BaPoTeO6 (P-6c2)
functional: DD-RSH-CAM with spin-orbit coupling
computed DD-RSH-CAM minimum direct gap minus fundamental gap: 0.19 eV